Crystal & Symmetry & Case & Functional & Remark & Substitution energy [eV] \\
\hline
Zr2Al2Si2C5 & R-3m & Ge substituting for C (4-fold site), 1 in 15 & DFT-PBEsol & - & 4.3 \\
Pt5PdCu6 & P2/m & Ag substituting for Pt (next to 8 Cu and 4 Pt), 1 in 10 & DFT-r2SCAN & doubtful: it includes the strain energy of another functional's geometry & 0.3 \\
SrPdIn$_{4}$ & P2$_{1}$/m, #11 & Ag dopant on a Pd site (Ag$_\text{Pd}$), 1 out of 4 & DFT-r2SCAN & doubtful & 1.1 \\
W$_{2}$Ir$_{9}$Pd & P4/mmm, #123 & Cu dopant on a Pd site (Cu$_\text{Pd}$), 1 out of 4 & DFT-PBEsol & - & 0.0 \\
calcium platinum nickel nitride Ca₂PtNiN & P4/mmm & Pt-site Sn (Sn(Pt)), on 1 of 6 sublattice sites & DFT-PBEsol & - & 0.7 \\
Pd$_{2}$Cu$_{3}$Ga$_{8}$ & Cmmm, #65 & Zn dopant on a Ga site (Zn$_\text{Ga}$) (next to 4 Cu, 4 Ga and 2 Pd), 1 out of 16 & DFT-PBEsol & - & 0.1 \\
AcCN$_{2}$F & P2$_{1}$/m, #11 & Sb dopant on a C site (Sb$_\text{C}$), 1 out of 6 & MACE-MPA-0 (machine-learned potential) & - & 4.3 \\
BaInSb & Pnma & Bi substituting for Sb, 1 in 8 & DFT-PBEsol & - & 0.3 \\
MoN & P6$_{3}$/mmc, #194 & Ga dopant on a Mo site (Ga$_\text{Mo}$) (site 1 of 2), 1 out of 16 & vdW-DF3-opt1 & doubtful: it includes the strain energy of another functional's geometry & 2.3 \\
ZrNi$_{2}$Si$_{2}$ & P4/nmm, #129 & W dopant on a Zr site (W$_\text{Zr}$), 1 out of 8 & DFT-HSE06 & doubtful: it includes the strain energy of another functional's geometry & 3.7 \\
MgCu$_{2}$ & P6$_{3}$/mmc, #194 & Ag dopant on a Mg site (Ag$_\text{Mg}$), 1 out of 12 & DFT-HSE06 & - & 0.4 \\
NbCuIn$_{2}$ & P4/mmm, #123 & Ti dopant on a Nb site (Ti$_\text{Nb}$), 1 out of 8 & DFT-HSE06 & - & -0.4 \\
Sr$_{2}$Pt$_{6}$BSb & R$\bar{3}$m, #166 & Ga dopant on a B site (Ga$_\text{B}$), 1 out of 4 & BEEF-vdW & doubtful: it includes the strain energy of another functional's geometry & 1.1 \\
Ti2Nb4Co7 & R3m & Ta substituting for Ti (15-fold site), 1 in 8 & PET-OMat-S (machine-learned potential) & - & 0.1 \\
MgCu$_{2}$SiS$_{4}$ & Pmn2$_{1}$, #31 & Ge dopant on a Si site (Ge$_\text{Si}$), 1 out of 4 & PBEsol+D3(BJ) & doubtful: it includes the strain energy of another functional's geometry & 1.0 \\
Mg$_{3}$Ir$_{2}$CuIn$_{3}$ & P$\bar{6}$2m, #189 & Cd dopant on a Mg site (Cd$_\text{Mg}$), 1 out of 9 & DFT-HSE06 & - & 0.7 \\
Y3Ni2AuIn3 & P31m & La substituting for Y, 1 in 9 & WC & doubtful: it includes the strain energy of another functional's geometry & 0.3 \\
Ga$_{4}$Al$_{2}$AsSb$_{5}$ & P3m1, #156 & Sn dopant on a Sb site (Sn$_\text{Sb}$) (site 3 of 5), 1 out of 20 & PET-OMat-S+D3(BJ) (machine-learned potential) & - & 0.8 \\
Li$_{2}$ThAs$_{2}$ & P$\bar{3}$m1, #164 & Te dopant on an As site (Te$_\text{As}$), 1 out of 18 & SOGGA11 & doubtful: it includes the strain energy of another functional's geometry & 0.0 \\
2H-BaNiO3 & P63/mmc & Ga substituting for Ni, 1 in 6 & WC & doubtful: it includes the strain energy of another functional's geometry & -1.0 \\
antifluorite Li$_{2}$O & - & Se dopant on a Li site (Se$_\text{Li}$), 1 out of 16 & r²SCAN+rVV10 & - & 5.5 \\
HfRuPtSi2 & I-4m2 & Co substituting for Pt, 1 in 5 & DFT-HSE06 & - & 0.8 \\
double perovskite Sr₂CoMoO₆ & I4/m, tetragonal & lanthanum-for-strontium substitution, on 1 of 6 sublattice sites & DFT (LDA) & not the ground state; doubtful: it includes the strain energy of another functional's geometry & -1.5 \\
TaWMo$_{3}$ & I4mm, #107 & vanadium dopant on a W site, 1 out of 5 & DFT-HSE06 & - & -0.3 \\
ScAl$_{2}$CNO & R$\bar{3}$m, #166 & La dopant on a Sc site (La$_\text{Sc}$) (next to 6 C), 1 out of 6 & r²SCAN+rVV10 & doubtful: it includes the strain energy of another functional's geometry & 3.6 \\
Zr$_{5}$Rh$_{2}$Pt & Fmmm, #69 & Au dopant on a Rh site (Au$_\text{Rh}$), 1 out of 8 & DFT-PBEsol & - & 0.5 \\
Au4InSn5 & C2/m & Li substituting for Au (next to 2 In and 4 Sn), 1 in 20 & DFT-PBEsol & - & 0.0 \\
rock-salt TiN & Fm-3m & Ce substituting for Ti, 1 in 16 & DFT-r2SCAN & doubtful & 2.7 \\
MnCoGe & P63/mmc & Mo substituting for Co, 1 in 12 & DFT-PBEsol & - & 1.4 \\
Ag2CuAl & P4mm & Zn substituting for Al, 1 in 8 & optPBE-vdW & doubtful: it includes the strain energy of another functional's geometry & 0.2 \\
MgCd3Hg2Te6 & P3m1 & Ag substituting for Cd (site 1 of 3), 1 in 9 & DFT-r2SCAN & - & 1.4 \\
Ag2MnSnS4 & I-42m & Co substituting for Ag, 1 in 8 & DFT-r2SCAN & - & 0.4 \\